SrCa4O5 (C2/m), under biaxial strain of +1.6% in the (001) plane by HSE06 hybrid DFT -> calculated E_gap 5.08 eV
C15 TaCr2, +2% axial strain along [111] at fixed cross-section by HSE06 hybrid DFT -> calculated E_gap 0.00 eV
LiHgSeI (R3m) by SCAN0 -> calculated E_gap 1.64 eV
Pd2Si3 (P63/mmc) by OFR2 -> calculated E_gap 0.00 eV